Simulation summary

crystal  symmetry  system  theory  remark  result
Na2Li2SrP2  R-3m, rhombohedral  -  DD-RSH-CAM+SOC  -  computed energy gap 2.03 eV
Zr3CuPtNiAl3  P-6, hexagonal  -  LDA  -  computed energy gap 0.00 eV
InGaTe5  I-4, tetragonal  -  PBEsol  -  reciprocal of the direction-averaged inverse hole effective mass 0.290 m_0; G_Hill 17.05 GPa; Hill Young's modulus EH 40.26 GPa; max. Γ phonon freq. (computed cell) 207.8 1/cm; ΔH_mix relative to Ga2Te5 (I4/m) and In2Te5 (I4/m) 4.806 meV/atom; isotropic Poisson ratio (VRH) 0.180
ScHf3Zr2  P-62m, hexagonal  -  PBEsol  -  bulk modulus B 99 GPa
NaB2NbO6  R-3  -  N12  doubtful  reciprocal of the direction-averaged inverse hole effective mass 2.114 m_0
hexagonal gallium(III) sulfide  -  -1% biaxial strain in the (11-20) plane  r2SCAN  -  minimum optical phonon frequency ω_min at the Γ point (imaginary modes negative) 45.09 1/cm
Al2SnS  I-42d  -  HSE06  -  computed energy gap 1.47 eV
CsLiGa2S4  I-4  -  PET-OMAD-S (machine-learned potential)  without LO-TO splitting  top zone-centre optical mode 354 1/cm
B2NP  P-4m2  +1.5% biaxial strain in the (110) plane  PET-OMat-S (machine-learned potential)  -  minimum optical phonon frequency ω_min at the Γ point (imaginary modes negative) 257.3 1/cm
TiRu2Ge  P4/mmm, tetragonal  -  GAM  without LO-TO splitting  top zone-centre optical mode 284 1/cm
MnSn4  Im-3m  -  HSE06  -  net magnetic moment μ 0.80 μB per atom
K2ScInCl6  R-3, rhombohedral  -  PBEsol  -  static relative permittivity 11.4